r²SCAN-D4//PBE0-D3(BJ) predicts that the gas-phase reaction Ag(Me-amd) → Ag + Me-amd (Me-amd: N,N'-dimethylacetamidinato) (remark: not checked against measurements) has a bond dissociation enthalpy at 298 K of 175.0 kJ/mol.